Simulation summary

1. reaction Rh(cod)(Cp)* → Rh(cyclo[CCHCHCHCH])(cod)* + H* on Rh(111) precovered with 5.1 O per nm², 1.57 nm² cell, cod: 1,5-cyclooctadiene: harmonic transition-state theory on r²SCAN+rVV10//rev-vdW-DF2 (remark: the same calculation in rev-vdW-DF2 missed its lab check on clean surfaces' barriers; the barrier may be too high, as the path starts above the reactants' lowest state; any barrier to entering the layer is left out; the slab's lower magnetic state isn't used; may be too fast, as any rise to the separated fragments isn't counted) log10 of the reactive sticking probability at 300 °C, assuming no blocking by the layer 0.0
2. reaction Al(C2H5)3* → Al(C2H5)2* + C2H5* on Al-terminated θ-CuAl2(001) precovered with 1.1 dmap per nm², 1.83 nm² cell, dmap: 1-dimethylamino-2-propoxide: harmonic transition-state theory on r²SCAN+rVV10//rev-vdW-DF2 (remark: the same calculation in rev-vdW-DF2 missed its lab check on clean surfaces' barriers; the saddle has no imaginary mode on a rigid slab; the saddle is mainly another motion than the bond's breaking; may be too fast, as any rise to the separated fragments isn't counted) log10 of the reactive sticking probability at 300 °C, assuming no blocking by the layer 0.0